Mg6Ir (space group Cmcm), neutral Ir-on-Mg antisite (next to 2 Ir and 7 Mg), 42-atom cell
functional: mBEEF
DOS within ~0.4 eV of EF: 0.445 states/eV per atom

Ca2Cu7Al3 (space group P2/m), neutral point defect V(Ca), 24-atom simulation cell
functional: LDA
DOS within ~0.4 eV of EF: 0.436 states/eV per atom

Ti3TaCoAl5 (space group P4mm), neutral point defect Al(Ti) (site 2 of 3), 40-atom simulation cell
functional: r2SCAN-L
DOS within ~0.4 eV of EF: 0.659 states/eV per atom

Ta6Ru7 (space group R-3m)
functional: PBEsol
DOS within ~0.4 eV of EF: 1.125 states/eV per atom

HfW11Mo9C21 (space group P31m)
functional: vdW-DF3-opt2
DOS within ~0.4 eV of EF: 0.252 states/eV per atom

Pd3AgSe6 (space group R3)
functional: LDA
remark: doubtful
DOS within ~0.4 eV of EF: 0.474 states/eV per atom

Fe2NiGa (space group P4/mmm), neutral point defect Ga(Fe), 32-atom simulation cell
functional: GAM
DOS within ~0.4 eV of EF: 0.717 states/eV per atom
spin polarization near the Fermi level: -51.37 %
net spin magnetic moment per cell: 39.07 μB
maximum spin magnetic moment on a single atom: 2.629 μB

VMo3Ga2C2 (space group P3m1), neutral point defect C(Ga) (next to 6 Ga and 6 Mo), 32-atom simulation cell
functional: HSE06
DOS within ~0.4 eV of EF: 0.412 states/eV per atom

Mg6CrMnO8 (space group P4/mmm), neutral point defect V(Mg) (site 1 of 3), 32-atom simulation cell
functional: r2SCAN+rVV10
DOS within ~0.4 eV of EF: 0.064 states/eV per atom
spin polarization near the Fermi level: 100 %
net spin magnetic moment per cell: 16 μB
maximum spin magnetic moment on a single atom: 4.185 μB

Ga2Al3N3P2 (space group R3m), point defect Mg(Al) (next to 1 N), sublattice concentration 1/12
functional: optB88-vdW
DOS within ~0.4 eV of EF: 0.099 states/eV per atom

Zr4MoIn3 (space group P4/mmm), neutral Zr vacancy (12-fold site), 32-atom cell
functional: PBEsol
DOS within ~0.4 eV of EF: 0.605 states/eV per atom

TaW3S2Se6 (space group Pmm2)
functional: vdW-DF2
DOS within ~0.4 eV of EF: 0.333 states/eV per atom